* bare GaAs(110), surface As atom (bonded to 3 Ga, and to Al of the adsorbate; 0.2 Å below the adsorbate-free surface's top heavy atom) beside intact adsorbed AlMe2Cl, coverage 0.74 per nm²: PBEsol ΔSCF on r²SCAN+rVV10 geometries (remark: its lab check passed, but had no case like this; its calibration, in a metal, may not carry over) As 3d5/2 core ionization energy (relative to the vacuum level of the surface with no adsorbate, calibrated using one experimental peak) 45.92 eV